[r2SCAN+rVV10] orthorhombic sodium silver chloride Na2AgCl3 in Immm, +1% (001) biaxial strain: theoretical smallest direct gap = 3.554 eV
[DFT-r2SCAN] tetragonal B3N2As in I-4m2, uniaxial [110] strain of +1.5%: volume = 8.3 Å³/atom